DFT results

The reaction O-H* + SnCl4 → O-SnCl3* + HCl on a-SiO2 (4.1 OH/nm²) (surface cell area 1.45 nm², p = 10 Pa) was studied in transition-state theory on rev-vdW-DF2//r²SCAN+rVV10 (remark: this method missed its lab check on sticking probabilities; a lower path may exist; one patch of a glass that a learned potential made; the slab has a lower form), where its Arrhenius activation energy of the reaction from the adsorbed state (250 °C) equals 0.61 eV, its log10 of the rate constant of the reaction from the adsorbed state in s⁻¹ (250 °C) equals 6.0, its log10 of the reverse rate constant in s⁻¹ (250 °C) equals 11.2 and its log10 of the reaction probability per collision (250 °C) equals -5.5.